Simulation summary

* tetragonal SrTiO3 (I4/mcm), Hg on Ti's site, net spin 1 μB at charge -1 and 0 μB at charge -2: HISS (remark: one charge is never the lowest (negative U); depends on the cell's size; may include a distortion of the host itself; such values missed their lab check) reorganization energy in charge state -1, from the optimized geometry of charge state -2 1.12 eV, Huang–Rhys factor S for relaxation in charge state -1 from the geometry of charge state -2 38, effective phonon energy ħΩ in charge state -1, along the -1/-2 configuration coordinate 24 meV, reorganization energy in charge state -2, from the optimized geometry of charge state -1 1.24 eV, Huang–Rhys factor S for relaxation in charge state -2 from the geometry of charge state -1 41, effective phonon energy ħΩ in charge state -2, along the -1/-2 configuration coordinate 24 meV
* Al-doped m-Hf₀.₇₅Zr₀.₂₅O₂ (P21/c), 6.25 cat% Al, with 1.56% compensating O vacancies, no applied stress, one SQS realization with cell contents Hf₂₃Zr₇Al₂O₆₃: r²SCAN+rVV10 (remark: not checked against measurements) shortest pseudocubic lattice parameter 5.102 Å, second-longest pseudocubic lattice parameter 5.145 Å, longest pseudocubic lattice parameter 5.281 Å
* missing O atom near the interface of amorphous HfO₂ with amorphous SiO₂, 2.0 Å into the amorphous HfO2 from interface 2, total charge +1, reaction: H in the O vacancy → the vacancy + H on a nearby anion: r²SCAN + transition-state theory with a kT/h prefactor (remark: one path at one site in one model; not checked against measurements) log10 kf (kf in s⁻¹, ZPE-corrected) at 125 °C -27.9, log10 kf (kf in s⁻¹, ZPE-corrected) at 400 °C -11.0, log10 of the ZPE-corrected reverse rate constant in s⁻¹ at 125 °C 5.3, log10 of the ZPE-corrected reverse rate constant in s⁻¹ at 400 °C 8.7
* MgZnO₂(Pmc21):Mo_Mg 12.5%, 2.6×10²¹ cm⁻³, ordered alloy, periodic array of neutral dopants, at the undoped r2SCAN lattice, site symmetry 1, no spin-orbit coupling: r2SCAN meta-GGA (remark: not checked against measurements; the host is distorted throughout the cell; another form is close in energy, and other methods may prefer it) change in energy with doping of the lowest level split from the top of the valence band, for minority spin -0.442 eV, VBM spectral weight in the lowest of its split levels (minority spin) 17 %, doping-induced energy shift of the second-lowest VBM sublevel, minority spin 0.039 eV, spectral weight of the second-lowest VBM-derived level (minority spin) 54 %
* F-terminated Si(110) (one F per surface Si atom), etch step (*Si)(*SiF)2SiF + F2(g) → (*Si)(*SiF)SiF2 + *SiF2 (F2 breaking the Si-Si chain bond), 1.25 nm² surface cell: transition-state theory on HSE06-D3(BJ)//r²SCAN+rVV10 with a CCSD(T) cluster correction (remark: r2SCAN+rVV10 missed its lab check on barriers; a lower path may exist; for an etchant aimed at that atom, though a free one may go elsewhere) common logarithm of the rate in s⁻¹ per empty site for crossing the barrier from the gas at 1 Torr and 25 °C -2.4, common logarithm of the rate in s⁻¹ per empty site for crossing the barrier from the gas at 1 Torr and 250 °C 0.1, common logarithm of the rate in s⁻¹ per empty site for crossing the barrier from the gas at 1 Torr and 600 °C 1.6
* a-TiSi₂O₆, one CH4 molecule, energetically preferred site in one glass model, centered 3.24 Å from the nearest atom of the unperturbed network, closest approach H–O at 2.45 Å, guest at rest: r²SCAN+rVV10 (remark: a learned potential made the glass) QTAIM charge of the molecule 0.00 e, largest bond distance within the molecule 1.093 Å, displacement of the most displaced atom of the amorphous host 0.06 Å, strain energy E_strain of the host glass 0.00 eV
* SiO₂/Si(001) interface, added C atom (bonded to 1 H at 1.12 Å and 3 Si at 1.92 to 1.95 Å; 4.1 Å into the Si from the interface) at C on Si's site with added H (charge -1; 3.8 Å into the Si from the interface) in a stack: HSE06 hybrid DFT (remark: one small model of the interface) ground-state intrinsic atomic orbital charge q_IAO of C -0.87 e
* surface reaction CH₂C(O)CCHCHC(ads) + O(ads) → CHC(O)CCHCHC(ads) + OH(ads) on Pt(111): r²SCAN+rVV10//rev-vdW-DF2 (remark: not checked against measurements) reaction energy for separately adsorbed reactants and products 0.09 eV
* gas-phase dissociation V(NtBu)H3 → VH3 + NtBu: CCSD(T)//ωB97X-D3(BJ) (remark: not checked against measurements; some of this molecule's thresholds have a large triples correction) bond dissociation energy at 0 K 4.97 eV
* amorphous In₂O₃, O atom (of those within 4 Å) whose 1s level changes most at an O vacancy holding two H (charge 0): r2SCAN meta-GGA (remark: such values missed their lab check; a learned potential made the glass; some sites aren't minima in HSE06; some sites include a lasting rearrangement of the glass) 7-site mean of the magnitude of C_Q = eQV_zz/h for O-17 3.30 MHz, smallest absolute ¹⁷O NQCC (C_Q) of 7 oxygen sites 1.61 MHz, unsigned ¹⁷O QCC (C_Q), max. over 7 sites 5.52 MHz, ¹⁷O C_Q magnitude std. dev. (1σ, 7 sites) 1.25 MHz, ¹⁷O NQCC magnitude abs(C_Q), averaged over the 3 sites where it is bonded to 3 In 4.28 MHz, ¹⁷O NQCC magnitude abs(C_Q), averaged over the 4 sites where it is bonded to 4 In 2.56 MHz
* hydroxylated α-Al₂O₃(0001) (15.3 bridging OH/nm²), surface O atom (bonded to 2 Al, and to Al of the adsorbate; level with the adsorbate-free surface's top heavy atom) beside the adsorbed product of the step O-AlMeCl* + O3 → O-AlCl(OOOMe)* (earlier: AlMe2Cl monomer binds at O-H and loses Me as CH4), 0.73 nm⁻² coverage: HSE06 ΔSCF on r²SCAN+rVV10 geometries (remark: its lab check passed, but had no case like this; the product may have lower forms) BE(O 1s) relative to E_vac of the surface prior to adsorption (single-line experimental calibration) 534.01 eV, O 1s core-level shift with respect to the substrate line -0.14 eV
* gaseous La(iPr-fmd)3, name: tris(N,N'-diisopropylformamidinato)lanthanum: binary-encounter-Bethe (BEB) theory on Hartree-Fock orbitals with an ωB97M-V threshold (remark: not checked against measurements) total electron-impact ionization cross section at the peak 70.9 Å², electron energy at the peak of the ionisation cross section 76 eV
* hafnium in place of an ruthenium atom in amorphous Ru₇₂B₂₈, avg. over sites: r2SCAN meta-GGA (remark: a learned potential made the glass) q_Bader(Hf) 1.67 e, Bader volume of Hf 11.4 Å3, μ(Hf) 0 μ_B, d_min(Hf–X), X = any neighbouring atom 2.43 Å
* Int2 (Hf(OH)₃-OHf(OH)₃ + H₃PO₄, Hf–O cleavage, HfO₂ cluster model, aq.), 2 further explicit waters, etchant at 1 mol/L, a path on which the metal first binds the new group; at this point: with the bond whole and a new group other than water on the metal: B3LYP-D4/C-PCM Hf–O(leaving group) distance 1.991 Å
* unsupported 8-cation-layer Hf₀.₅Zr₀.₅O₂ (201) slab cleaved from the antipolar Pbca phase, 3 H₂O adsorbed on each side of the slab per 75 Å² cell, Hf and Zr on alternating planes, indexed to a 10.0 × 5.2 × 5.1 Å bulk cell: r²SCAN+rVV10 (remark: not checked against measurements; sensitive to the arrangement of H) relaxation of the metal-layer spacing d_1,2 compared with the bulk crystal (first layer on the side with the higher vacuum energy level) -6.1 %, relaxation of the metal-layer spacing d_2,3 compared with the bulk crystal (first layer on the side with the higher vacuum energy level) 3.4 %, relaxation of the metal-layer spacing d_3,4 compared with the bulk crystal (first layer on the side with the higher vacuum energy level) -1.1 %, relaxation of the metal-layer spacing d_4,5 compared with the bulk crystal (first layer on the side with the higher vacuum energy level) 0.8 %, relaxation of the metal-layer spacing d_5,6 compared with the bulk crystal (first layer on the side with the higher vacuum energy level) -1.0 %, relaxation of the metal-layer spacing d_6,7 compared with the bulk crystal (first layer on the side with the higher vacuum energy level) 3.3 %
* bare (0001)-oriented ruthenium surface, ordered monolayer of the carboxylic acid C19H38O2 (R-COOH → RCOO* + ½ H2, R = octadecyl), molecular coverage 3.97 nm⁻², 1 per periodic cell: r²SCAN+rVV10 on rev-vdW-DF2 geometries (remark: not checked against measurements) grafting energy per molecule from the vapour onto the ungrafted surface (favourable when negative) -2.93 eV, work function of the bare surface 5.17 eV
* isolated Pd adatom on the bare GaAs(110) surface: DFT (PBEsol) (remark: the same calculation in r2SCAN+rVV10 missed its lab check on metal adatoms; it lies within the top layers, so is no ordinary adatom) adsorption energy relative to the free atom (negative = bound) -4.160 eV
* (0001)-oriented beta-Si₃N₄ with surface concentrations of 6.0 NH₂/nm2 and 6.0 NH/nm2, reaction N-H* + Sn(iPr)(NMe2)3 → N-Sn(iPr)(NMe2)2* + HNMe2 (first ligand exchange), 1.50 nm² supercell: transition-state theory on HSE06-D3(BJ)//r²SCAN+rVV10 (remark: r2SCAN+rVV10 missed its lab check on barriers) log10 of the rate constant (s⁻¹) for reaction from the adsorbed state at 100 °C -1.7, log10 of the rate constant (s⁻¹) for reaction from the adsorbed state at 200 °C 1.3, log10 of the rate constant (s⁻¹) for reaction from the adsorbed state at 300 °C 3.3, log10 of the rate constant (s⁻¹) for reaction from the adsorbed state at 400 °C 4.6
* α-quartz SiO2 (P3221), S on O's site next to interstitial H, charge 0, spin 1/2, about C1 symmetry, nucleus: Si with 3 O at 1.60 to 1.61 Å and 1 S at 2.08 Å, 2.91 Å from the atom with the most spin: PBEsol on HSE06 geometries (remark: this charge is never the stable one; the isotropic part lacks core polarization) ²⁹Si isotropic hyperfine coupling constant -8.88 MHz, silicon-29 dipolar hyperfine coupling constant (A∥ − A_iso)/2 -1.82 MHz
* bare (110)-oriented molybdenum surface, Hf atom (bonded to 3 N and C, and to 3 Mo of the surface) of intact adsorbed HfCp(NMe2)3, 0.89 nm⁻² coverage: r²SCAN ΔSCF on r²SCAN+rVV10 geometries (remark: its lab check passed, but had no case like this; partly dissociated, with a bond stretched by over 18%; its calibration, in a metal, may not carry over; less sure for a transition metal in a compound) EB(Hf 4f7/2) (EF = 0, calibrated to one experimental line) 15.09 eV
* aqueous cleavage of the Si-O bond of SiF3-OB(OH)3⁻ (a cluster model of borosilicate glass) by HF with H3O⁺, 3 more waters included explicitly, 1 mol dm⁻³ etchant with its components already associated, proceeds associatively: LC-ωPBE-D3(BJ)/SMD//B3LYP-D4 (remark: this method missed its lab check) free energy of intermediate 2 (an adduct) with respect to the isolated reactants at 25 °C -30.0 kJ mol⁻¹
* wurtzite zinc oxide, As_O center, M_tot = 0 μ_B at q = +5, M_tot = 1 μ_B at q = +4, metastable state at q = +5: r2SCAN meta-GGA (remark: it has rearranged away from the named sites; one charge is never the lowest (negative U); the same atoms are lower as another defect; an unsure charge correction; from an extrapolated curve; such values missed their lab check) reorganization energy in charge state +5, from the optimized geometry of charge state +4 1.75 eV, reorganization energy in charge state +4, from the optimized geometry of charge state +5 1.60 eV
* O-site Cl in amorphous In-Ga mixed oxide ([In]:[Ga] = 1:1), O site, d(Ga–O) = 1.85, 1.88, 2.04 Å in the defect-free cell: HSE06 (relaxed in HSE06) (remark: a learned potential made the glass; not checked against measurements; one site in one model) Fermi level, counted upwards from the conduction band minimum, at which the ion takes two electrons and parts into a neutral O vacancy and a distant ion (charge +1) 0.59 eV
* otherwise uncovered (101̄0) surface of InN, reaction OH* + H* → O* + H2(g) (elimination from an adsorbed fragment; the group's H leaves with the other site's H) at two bonded surface atoms (In-OH and N-H), 1.61 nm² surface cell: r²SCAN+rVV10 (remark: the surface rearranged as it relaxed) transition-state interatomic distance of the H–H bond made in the reaction 0.86 Å, transition-state interatomic distance of the O–H bond broken in the reaction 1.47 Å, transition-state interatomic distance of the N–H bond broken in the reaction 2.13 Å, lower bound on the TS imaginary frequency 653 cm⁻¹